{"compound": "InGaSe₃", "space_group": "Cc", "system": "neutral Ga(In), 30-atom cell, from the pure elements", "method": "LDA", "remark": "doubtful: it includes the strain energy of another functional's geometry", "formation energy [eV]": -0.01}